First-principles data

Task: estimate the r2SCAN+rVV10 result for a Cl atom (bonded to W) of intact adsorbed WOCl4 on CoSi2(111) without adsorbates, its outer trilayer consisting of one Co plane between two Si planes (adsorbate coverage of 0.91 per nm²) (remark: partly dissociated, with a bond stretched by over 18%; at best metastable, as a reacted form is lower).
Answer: Cl-W bond distance 2.30 Å and perpendicular height above the outermost heavy atom of the adsorbate-free substrate 4.1 Å